Calculated properties

Task: estimate the r²SCAN result for lithium thiocyanate(100) surface (Pnma, no. 62) (outermost layer S, subsurface C, from the bulk band edges).
Answer: electron affinity (EA) 2.1 eV

Q: What does r²SCAN+U+rVV10 give for MnSb2F12(010) surface (P-1, no. 2) (outermost layer half a plane of F, subsurface Sb, half a plane of F and Mn, from the bulk band edges)?
A: The electron affinity (EA) is 6.1 eV.

Q: What does r²SCAN give for a random alloy of LiNb0.625Ta0.375O3 (R3c)?
A: The V/N is 11 Å³/atom.

Task: estimate the r²SCAN with HSE06 band edges result for a fluorine vacancy defect in Ag2Zn3F8 (C2/m, no. 12) (8j site at (0.1, 0.22, 0.19), most favorable growth conditions for the defect).
Answer: defect formation energy at the valence band maximum (q = +1) -0.50 eV, defect formation energy at the valence band maximum (q = 0) 2.19 eV and defect formation energy at the valence band maximum (q = -1) 4.56 eV

Task: estimate the r²SCAN+rVV10 with HSE06 band edges result for interstitial hydrogen in SrAu2S2 (I41/amd, no. 141) (in the growth limit that most favours this defect).
Answer: defect formation energy at the valence band maximum (q = +1) 0.43 eV and defect formation energy at the valence band maximum (q = -1) 3.62 eV

Q: What does r²SCAN+rVV10 with HSE06 band edges give for substitutional europium on the cadmium site in CdCON2H4Cl2 (P-1, no. 2)?
A: The ZPL (e⁻ capture at q = +1) is 3.18 eV, the reorganisation energy λ for electron capture by a centre of charge +1 is 0.61 eV, the mean phonon energy ħω for electron capture at q = +1 is 58 meV, the lower-bound estimate of the Huang–Rhys parameter S for electron trapping in charge state +1 is 10.4, the classical CC-diagram barrier to nonradiative electron trapping by a defect of charge +1 is 2.72 eV and the photoluminescence peak energy for radiative recombination of a conduction-band electron with the defect in charge state +1 is 2.57 eV.

Q: What does r²SCAN with HSE06 band edges give for interstitial hydrogen in type-II clathrate germanium (Fd-3m, no. 227) (in the growth limit that most favours this defect) (remark: further charges may be stable)?
A: The defect formation energy at the valence band maximum (q = +1) is 0.95 eV, the defect formation energy at the valence band maximum (q = 0) is 2.31 eV and the defect formation energy at the valence band maximum (q = -1) is 3.49 eV.

Q: What does HSE06 give for interstitial hydrogen in luzonite-type In0.25Ga0.75N?
A: The (0/+1) level relative to the valence band maximum is 2.13 eV and the (0/+1) level's depth below the conduction band minimum is 0.02 eV.

Task: estimate the r²SCAN result for the (001) surface of CaCuP4O12 (C2/c) (ending in 2 O over O).
Answer: mean surface excess energy per unit area 0.61 J/m², onset of empty surface states below the bulk CB edge 0.25 eV and mean direction-averaged surface stress (tensile positive) 0.3 N/m

Q: What does r²SCAN with HSE06 band edges give for a calcium vacancy defect in Ca4Al2Si2O11 (C2, no. 5) (2a position with (x, y, z) = (0, 0, 0)) (remark: further charges may be stable)?
A: The emission FWHM at 300 K for electron capture in charge state -1 is 0.74 eV.

Q: What does r²SCAN give for ThCr2Si2-type SrCo2P2(001) surface (outermost layer half a plane of Sr, subsurface P)?
A: The E_surf is 0.9 J/m².

Q: What does r²SCAN with HSE06 band edges give for Cu on Bi's site in Bi2CuSbO6 (P21/c) (in the growth that favours it most) (remark: further charges may be stable)?
A: The defect formation energy at mid-gap is 0.27 eV.

Task: estimate the r²SCAN result for Ti2Mn2CoIrSi2(101) surface (P-4m2, no. 115) (outermost layer 2 Ti, subsurface CoIr, from the bulk band edges).
Answer: valence band maximum below the vacuum level 3.2 eV

Q: What does HSE06 give for a hafnium vacancy defect paired with substitutional titanium on the hafnium site in monoclinic hafnium oxide (remark: some electrons of Ti_Hf–v_Hf(-5) may be the host's own; Ti_Hf–v_Hf(-5) may not be converged; Ti_Hf–v_Hf can rearrange into a lower defect; v_Hf(-4) may not be converged)?
A: The binding energy E_b (n-type limit, E_F = E_c, energy released on pairing) is -0.96 eV.

Q: What does r²SCAN+U give for the (0001) surface of BaCaFe4O8 (P-31m) (ending in half a plane of Ca over 3 O)?
A: The outward relaxation of surface Ca atoms relative to the slab center is -0.30 Å.

Task: estimate the r²SCAN result for NaAuS4O14(010) surface (P21/c, no. 14) (outermost layer O, subsurface O, S and 2 O, from the bulk band edges).
Answer: electron affinity (EA) 6.9 eV